Simulation summary

With r²SCAN+D3(BJ), we obtain for CsRbH₂ (R-3m, rhombohedral) a volume per atom of 28.9 Å^3/atom.

Calculations on GeSi3 (R3m) (-1.2% biaxial strain in the (0001) plane) with SCAN yield a calculated min. direct gap of 1.611 eV.

Calculations on CuSnO₂ (Pm, monoclinic) with LDA+U yield a density of states within about 0.4 eV of the Fermi energy of 0.336 states/eV per atom.

With PBEsol, we obtain for NiIr2 (Immm) a volume per atom of 12.9 Å^3/atom.

Calculations on NbCoAl₁₀ (R-3, rhombohedral) with PBEsol yield a density of states within about 0.4 eV of the Fermi energy of 0.353 states/eV per atom.

Calculations on LaNi₃B₂ (P6/mmm, hexagonal) (lattice fixed to that of LaRh₃B₂) with r2SCAN yield a mean NN distance of 2.382 Å and an average distance from the Ni site to its 4 nearest neighbors of 2.231 Å.

Calculations on Nb₂Co₂CuAg (Pmma, orthorhombic) with PBEsol yield a first-shell Ag bond distance (max.) of 2.508 Å.

Calculations on TaNbCN (R3m) with PBE yield a density of states within about 0.2 eV of the Fermi energy of 0.283 states/eV per atom and a Fermi-surface average of vF of 7.966 10⁵ m/s.

Calculations on BaZr3 (Fm-3m) with PBE+SOC (remark: doubtful) yield a density of states within about 0.2 eV of the Fermi energy of 1.656 states/eV per atom and a Fermi-surface average of vF of 1.981 10⁵ m/s.

Calculations on SnSi₂Ge₃ (P3m1, trigonal) (+1% [0001] uniaxial strain, lateral dimensions fixed) with B3LYP yield a calculated min. direct gap of 1.079 eV.

With PBE, we obtain for Hf3WO8 (P1) a length of lattice vector a of 5.111 Å, a cell parameter along the b axis of 5.164 Å, a unit-cell edge length c of 5.330 Å, a density of 10.18 g/cm3 and a mean NN distance of 2.070 Å.

With vdW-DF-cx, we obtain for MgSb₂TiS₆ (R3, rhombohedral) an electron effective mass m* of 1.22 mₑ.